Calculated properties

## trirutile ZnSb$_2$O$_6$(101) with a D0a Cu$_3$Al(100) overlayer
r2SCAN+rVV10 results
remark: this method failed a lab check: work of separation
W$_{sep}$: 2.05 J m⁻²

## rhombohedral KLaS$_2$(0001) with a CrSi2-type TaGe$_2$(0001) overlayer
r2SCAN+rVV10 results
remark: this method failed a lab check: work of separation
W$_{sep}$: 0.26 J m⁻²